compound & system & theory & remark & result \\
\hline
polar orthorhombic (Pca21) HfO2 with Y on 12.5% of the cation sites and compensating vacancies on 3.12% of the O sites & (111) film at +2% biaxial strain, one quasi-random Hf28Y4O62 cell & r2SCAN+rVV10 & - & average dynamical charge of Y, Born (transverse) 3.93 e; average dynamical charge of Hf, Born (transverse) 5.13 e; average dynamical charge of O, Born (transverse) -2.57 e \\
t-HfO2:Y (P42/nmc) with 6.25% Y on the cation sublattice and 1.56% charge-compensating V_O on the O sublattice & epitaxially strained to the (111) plane of the polar phase at -3% biaxial strain, in its own lowest-energy orientation, single Hf30Y2O63 SQS & r2SCAN+rVV10 & the tetragonal cell is distorted, and is tetragonal only on average & average dynamical charge of Y, Born (transverse) 3.96 e; average dynamical charge of Hf, Born (transverse) 5.04 e; average dynamical charge of O, Born (transverse) -2.53 e \\
monoclinic (P21/c) Hf0.5Zr0.5O2 with Y on 3.12% of the cation sites and H on 1.56% of the anion sites & stress-free, one quasi-random Zr16Hf15YO63H cell & r2SCAN+rVV10 & - & average dynamical charge of Y, Born (transverse) 3.86 e; average dynamical charge of Hf, Born (transverse) 5.16 e; average dynamical charge of Zr, Born (transverse) 5.24 e; average dynamical charge of O, Born (transverse) -2.61 e; average dynamical charge of H, Born (transverse) -0.89 e \\
ZrO2:Y (Pca2₁, 6.25% cation-site substitution, 1.56% of O sites vacant for charge balance) & (111) layer biaxially strained by -1%, one Zr30Y2O63 quasirandom cell, no configurational averaging & r2SCAN+rVV10 & - & average dynamical charge of Y, Born (transverse) 3.99 e; average dynamical charge of Zr, Born (transverse) 5.34 e; average dynamical charge of O, Born (transverse) -2.67 e \\
Y- and F-doped o-HfO2 (Pca2₁), Y on 12.5% of cation sites and F on 6.25% of anion sites & zero stress, one Hf28Y4O60F4 special quasirandom structure (SQS) & r2SCAN+rVV10 & - & average dynamical charge of Y, Born (transverse) 3.97 e; average dynamical charge of Hf, Born (transverse) 5.13 e; average dynamical charge of O, Born (transverse) -2.56 e; average dynamical charge of F, Born (transverse) -1.54 e \\
Y/Ta co-substituted Pca2₁ ZrO2 (Y on 3.12% of cation sites, Ta on 3.12% of cation sites) & zero stress, one Zr30YTaO64 special quasirandom structure (SQS) & r2SCAN+rVV10 & - & average dynamical charge of Y, Born (transverse) 4.05 e; average dynamical charge of Zr, Born (transverse) 5.38 e; average dynamical charge of Ta, Born (transverse) 6.30 e; average dynamical charge of O, Born (transverse) -2.68 e \\
yttrium and niobium co-doped ZrO2, monoclinic P21/c polymorph, 6.25% and 6.25% of cation sites respectively & epitaxially strained to the (001) plane of the polar phase at -2% biaxial strain, in its own lowest-energy orientation, single Zr28Y2Nb2O64 SQS & r2SCAN+rVV10 & - & average dynamical charge of Y, Born (transverse) 4.02 e; average dynamical charge of Zr, Born (transverse) 5.33 e; average dynamical charge of Nb, Born (transverse) 6.31 e; average dynamical charge of O, Born (transverse) -2.66 e \\
ZrO2:Y,Si (P21/c monoclinic), Y on 6.25% and Si on 3.12% of cation sites, compensating vacancies on 1.56% of O sites & zero stress, one Zr29Y2SiO63 special quasirandom structure (SQS) & r2SCAN+rVV10 & - & average dynamical charge of Y, Born (transverse) 3.94 e; average dynamical charge of Zr, Born (transverse) 5.25 e; average dynamical charge of Si, Born (transverse) 3.99 e; average dynamical charge of O, Born (transverse) -2.61 e \\